First-principles data

Fr2TlYCl6 (Fm-3m) by r2SCAN+rVV10 → closest Y–Cl contact distance 2.62 Å, closest Tl–Cl contact distance 3.02 Å, closest Fr–Cl contact distance 3.99 Å
C8H12ClN3O3S (No. 4) by r2SCAN+rVV10 → closest H–Cl contact distance 2.08 Å
Cu2CdB2O6 (No. 14) by DFT (r2SCAN) → CB effective mass m_e* at 13° from the a* direction 18 m_0, electron m* (∥ b) 31 m_0
Ce2Rh6P (Fm-3m) by DFT (r2SCAN) → CIELAB lightness L* 79, CIELAB a* (+ red, − green) -3, CIE 1976 b* coordinate -1, colour coordinate C* (CIELAB) 3
Cs4Na2ScGaF12 (No. 166) by DFT (r2SCAN) → average electron effective mass 3.00 m_0
Sr3Zn2In4 (C2/m) by DFT (r2SCAN) → B_0 39 GPa
VW6Mo (No. 123) by DFT (r2SCAN) → V 3d contribution to N(E_F) in states per eV per V atom 0.54, W 5d contribution to N(E_F) in states per eV per W atom 0.28, Mo 4d contribution to N(E_F) in states per eV per Mo atom 0.31
Al(OH)3 (P212121) by DFT (r2SCAN) → Al 3p orbital occupancy per atom 0.7, centre of gravity of the occupied Al 3p states with respect to the top of the valence band -3.78 eV, O 2p orbital occupancy per atom 5.1, centre of gravity of the occupied O 2p states with respect to the top of the valence band -2.73 eV, H 1s orbital occupancy per atom 0.3, centre of gravity of the occupied H 1s states with respect to the top of the valence band -5.33 eV
Pt3GaSi2 (No. 11) by DFT (r2SCAN) → Im ε_inter at ħω = 3 eV 16, Im ε_inter at ħω = 5 eV 9.0
Rb3LiZn2F9 (P-3m1) by DFT (r2SCAN) → N(E_F) 0.20 per eV per atom
ZrTiCu2 (P4/mmm) by DFT (r2SCAN) → Ti quadrupolar coupling constant C_Q (absolute value) 10.0 MHz, Ti NQR frequency ν_NQR (highest line) 2.15 MHz, electric field gradient V_zz at Cu -1.66 ×10²¹ V/m², EFG asymmetry parameter η at the Cu site 0.00, Cu quadrupolar coupling constant C_Q (absolute value) 8.84 MHz, Cu NQR frequency ν_NQR (highest line) 4.42 MHz
EuZnGe (P63/mmc) by DFT (r2SCAN) → unscreened Drude plasma frequency ħω_p 2.21 eV, smallest principal value of unscreened ħω_p 1.70 eV, energy of the lowest-lying plasmon 12.86 eV, α_s (opaque sample) 55 %, visible light transmittance of a 10 nm film 26 %, spectral width of the hyperbolic regime 0.00 eV
GdTi2O5 (Pbam) by r2SCAN+U shifted to the HSE06 gap → real part of the refractive index for E ∥ a at 589 nm 2.71, refractive index n_b at 589 nm 2.41, refractive index along the c axis at 589 nm 2.55
CsInPu2Cl8 (No. 10) by r2SCAN+U → magnetization M 0.00 μB/atom
Cs2TiPo3O12 (No. 166) by DFT (r2SCAN) → closest Ti–O contact distance 1.95 Å, closest Po–O contact distance 1.99 Å, closest Cs–O contact distance 3.20 Å
FePd3Au2 (Cmmm) by DFT (r2SCAN) → magnetic moment at the Fe site 3.54 μ_B